First-principles data

compound  symmetry  case  method  calculated smallest direct gap [eV]
PdBaS2O6  C2/c  constrained to the BaPdSe2O6 lattice  vdW-DF3-opt2  1.254
AgCNS  C2/c  at 8 GPa  GGA-PBEsol  1.997
AgSrP  P6_3/mmc  constrained to the BaAgP lattice  HSEsol  0.339
LaSbS2F2  Pmn2_1  under biaxial strain of +2.25% in the (001) plane  GGA-PBEsol  1.685